First-principles data

At the r2SCAN meta-GGA level, calcium sulphate (space group P6422) shows a gap slope with pressure of 62.2 meV/GPa, a calculated gap slope with log volume of -4.07 eV, a calculated least direct gap slope with log volume of -4.07 eV and a hydrostatic bulk modulus of 65.5 GPa. Experimentally, CaSO4 (anhydrite, Cmcm) has a bulk modulus of 54.38 GPa (298 K). At the r2SCAN meta-GGA level, La2RhPt3P4 (space group P-4m2) shows a net moment of 0.00 μB/atom.